First-principles data

Calculations on Pb3SnO (Pm-3m) with DFT (PBEsol) yield a K0 of 61 GPa.
Calculations on In2Ga5P2Sb5 (Cm) with PET-OMAD-S (machine-learned potential) yield a K0 of 51 GPa.
With MACE-MPA-0 (machine-learned potential), we obtain for MgHgZnO3 (P3m1) a K0 of 95 GPa.
Calculations on InC (Fm-3m) with MACE-MPA-0 (machine-learned potential) yield a K0 of 100 GPa.
With PET-MAD-S 1.6 (machine-learned potential), we obtain for GaAl2As3 (P3m1) a K0 of 67 GPa.
Calculations on TiBiFe2O6 (R3) with MACE-MPA-0 (machine-learned potential) yield a K0 of 124 GPa.
Calculations on Y4AlN5 (R-3m) with PET-MAD-S 1.6 (machine-learned potential) yield a K0 of 163 GPa.
Calculations on antiperovskite Sc3InN (Pm-3m) with DFT-LDA yield a K0 of 124 GPa.